DFT results

With rev-vdW-DF2, we obtain for the reaction H2* + Cl* → HCl* + H* on Si-terminated CoSi2(111) precovered with 9.9 Cl per nm² (1.12 nm² cell) (remark: not checked against measurements; the surface itself rearranges; the layer rearranges into a lower form than its reference; the layer has a lower arrangement that the search missed; may include a further rebuilding of the surface) a reaction energy E_rxn, non-interacting separate adsorbates of -0.11 eV.
Calculations on substitution of Si by Ti at the coincidence interface formed by the Si-terminated (111) surface of CoSi2 and the N-terminated (0001) surface of WC-type TaN (one solute per 0.86 nm² of interface, lattice-matched at 7:12 surface cells with a 10.9° twist, mismatch strain of -2.2% and -2.2% taken up by TaN) with r2SCAN (remark: this method missed its lab check; an idealized interface, with no sites tried inside the TaN; a lower structure may exist; the clean interface may be only metastable; the conductor would break within itself first; the fracture surfaces are metastable) yield a Rice-Wang ΔW_sep per solute, solute retained on the cleaved CoSi2 surface (< 0 embrittling) of 1.82 eV and a ΔW_sep (solute on the CoSi2 fracture surface) of 0.34 J m⁻².